DFT-PBEsol predicts that a (110) thin film of TaNiGa (thickness ~12 Å, Sn replacing the outermost Ga atoms) has a nearest-neighbor distance averaged over all atoms of 2.487 Å, a thickness t measured between outermost atomic centres of 11.08 Å and a nearest-neighbor distance between a substituted site and the rest of the film of 2.554 Å.
DFT-PBEsol gives a (110) thin film of AuAg$_8$ (~12 Å slab cut parallel to {100} of the cubic parent structure, with In occupying the outermost Ag sites) a density of states within about 0.2 eV of the Fermi energy of 0.367 states/eV per atom.
DFT (r2SCAN) gives a (010) slab of Cu$_2$NiO$_3$ (space group Pmmn, no. 59) (thickness t = 9.3 Å) (remark: not the ground state) a density of states within about 0.2 eV of the Fermi energy of 0.372 states/eV per atom and a spin polarization P close to the Fermi level of 2.33 %.
DFT-PBEsol gives TaPt4 (space group I4/m) an elastic stiffness c33 of 393.0 GPa, an elastic stiffness c44 of 138.5 GPa, a highest phonon frequency at q = 0 for the cell used in the calculation of 157.3 1/cm, a polycrystalline Poisson's ratio ν (Hill average) of 0.336, a longitudinal sound speed in the polycrystalline material of 4.539 km s⁻¹ and a polycrystalline transverse sound velocity of 2.258 km s⁻¹.